Computed values

diamond-cubic Ge in Fd-3m, no. 227, P–vacancy pair (P_Ge–v_Ge), at the measured lattice, charge -2, spin 1/2, about Cs symmetry, nucleus: Ge with 4 Ge at 2.45 to 2.46 Å, 4.29 Å from the atom with the most spin, mean of 2 alike
functional: DD-PBE0 on HSE06 geometries
remark: probably depends on the cell's size; sensitive to the k-mesh; the isotropic part lacks core polarization
isotropic ⁷³Ge hyperfine constant: -4.25 MHz
⁷³Ge dipolar hyperfine constant T (A∥ = a_iso + 2T): -1.20 MHz